Simulation summary

compound, space group, system, method, remark, result
anti-Ruddlesden-Popper Ca₄Sb₂O, -, (001) in-plane biaxial strain of -3%, PBE+D4, -, energy difference ΔE with respect to the unstrained lattice 18.38 meV per atom; average in-plane stress (σxx + σyy)/2 (tensile > 0) -4.156 GPa
RuNiAl₂, P4/mmm, sheared by +1.5% between the [100] and [001] axes, DFT (PBEsol), -, lowest zone-centre optic mode frequency (negative when imaginary) 166.4 cm⁻¹
CoAu₂CuSn₄, P2/m, -, DFT (PBEsol), -, formation energy -0.17 eV/atom
MnO, R-3m, +1% uniaxial strain along [11-20], rigid-ion Morse (force field), doubtful, energy difference ΔE with respect to the unstrained lattice 0.638 meV per atom; uniaxial stress (tension positive) 1.857 GPa
In₂PSb, R3̄m, -, DFT (PBEsol), -, atomic volume 24.2 Å3/atom
Hg₃SeTe₂, C222₁, -, r2SCAN meta-GGA, -, formation energy -0.20 eV/atom
CrNiBr₆, -, 2D sheet, DFT (PBEsol), -, density of electronic states g(E) within roughly 0.2 eV on either side of the Fermi level 0.764 states/eV per atom; electron spin polarization in an energy window around EF -75.08 %; largest single-site spin moment (m_max) 2.655 μ_B
CsLiTeO4, I-4, -, DFT-LDA, -, average electron effective mass 0.65 m_0